At the OFR2 level, Pd2CuZn (space group P4mm) shows a mean atomic volume of 13.4 A^3/atom. At the DFT (r2SCAN) level, CdMg3O4 (space group Imm2) shows a lowest q = 0 optical phonon frequency ν_opt (minus sign if imaginary) of 127.0 cm^-1. According to r2SCAN+rVV10, InGaK2O4 (space group P2/m) has a mean atomic volume of 13.1 A^3/atom. At the mBEEF level, 4H-zinc monosulfide (space group P63mc) (biaxially strained by +3.6% in the (0001) plane) shows a theoretical lowest direct band-gap energy E_dir of 2.762 eV. Experimentally, unstrained ZnS (4H, P63mc) has a band gap of 3.85 eV.